We ran DFT-PBEsol on BaAlSiH (space group P3m1) (-2.4% uniaxial strain along [0001]) and found that its elastic constant C33 is 64.62 GPa, its elastic constant C44 is 48.57 GPa, its energy relative to the unstrained cell is 2.117 meV/atom, its uniaxial stress, positive in tension is -1.332 GPa, its Poisson's ratio (Hill average) is 0.192 and its longitudinal speed of sound in a polycrystal is 5.313 km/s.